Computed values

| Formula | Space group | System | Functional | Remark | a_iso(²⁷Al) [MHz] | ²⁷Al dipolar hyperfine coupling b (A∥ = a_iso + 2b) [MHz] |
|---|---|---|---|---|---|---|
| w-aluminum nitride | - | N_i-Zr_Al complex, charge -1, spin 1/2, about C1 symmetry, nucleus: Al with 4 N at 1.76 to 1.91 Å, 3.36 Å from the atom with the most spin | DD-PBE0 on HSE06 geometries | this charge is never the stable one; the isotropic part lacks core polarization | -17.9 | 1.56 |
| alpha-alumina | No. 167 | La_Al-C_Al complex, charge -2, spin 1/2, about C1 symmetry, nucleus: Al with 6 O at 1.78 to 2.05 Å, 2.8 Å from the atom with the most spin | r2SCAN on HSE06 geometries | the isotropic part lacks core polarization | 37.0 | 2.90 |